compound  space group  system  functional  average electron effective mass [mₑ]  observed
silicon dioxide  C222$_1$  -4.5% biaxial strain parallel to (100)  PBEsol  0.53  SiO2 (amorphous): electron mass 0.5 m_e (film, tunnelling effective mass, thermally grown thin oxide, Fowler-Nordheim tunnelling)